Simulation summary

formula & space group & method & remark & result \\
\hline
NNa$_2$ & P4/nmm, #129 & rev-vdW-DF2 & - & energy relative to competing phases 37 meV per atom; density of states at the Fermi energy 0.42 per eV per atom \\
Br$_4$Ca$_3$MgSeTe & R3m, #160 & HSE06+D3 & - & energy relative to competing phases 27 meV per atom \\
O$_6$SnTiTl$_4$ & Pmn2$_1$, #31 & r2SCAN+U & with spin-orbit coupling & energy relative to competing phases 41 meV per atom \\
B$_{32}$Mg$_8$Os$_3$Ru$_5$ & Pm, #6 & r2SCAN+rVV10 & - & energy relative to competing phases 48 meV per atom; cohesive energy 5.94 eV/atom; density of states at the Fermi energy 0.26 per eV per atom \\
Ag$_5$SeTl & P4/nmm, #129 & r2SCAN+rVV10 & - & energy relative to competing phases 19 meV per atom; density of states at the Fermi energy 0.20 per eV per atom \\
Gd$_8$O$_{48}$Sc$_8$TeW$_7$ & P1, #1 & DFT (r2SCAN) & - & energy relative to competing phases 22 meV per atom \\
B$_2$SiTaW$_4$ & I4/mcm, #140 & DFT (r2SCAN) & with spin-orbit coupling & energy relative to competing phases 31 meV per atom \\
Mn7Ni4Al5 & P4mm & DFT (r2SCAN) & - & energy relative to competing phases 16 meV per atom; density of states at the Fermi energy 0.50 per eV per atom \\
TiW & Fd-3m, #227 & DFT (r2SCAN) & with spin-orbit coupling & energy relative to competing phases 41 meV per atom \\
vanadium(IV) oxide & Pbca, #61 & r2SCAN+U & - & energy relative to competing phases 6 meV per atom \\
Na3Mg6Sc(PO4)6 & R-3c & DFT (r2SCAN) & - & energy relative to competing phases 45 meV per atom \\
vacancy-ordered double perovskite cesium chlorostannate & - & DFT (r2SCAN) & - & energy relative to competing phases -85 meV per atom \\